4H-SiC, pair made of a B-on-Si substitution and a C self-interstitial, energetically preferred configuration in each charge state
functional: r²SCAN
remark: not checked against measurements
lowest principal value of the elastic dipole (positive if it expands the crystal) (charge -1, Fermi level at the valence band top): -11.1 eV
middle principal value of the elastic dipole (positive if it expands the crystal) (charge -1, Fermi level at the valence band top): -1.1 eV
highest principal value of the elastic dipole (positive if it expands the crystal) (charge -1, Fermi level at the valence band top): 21.4 eV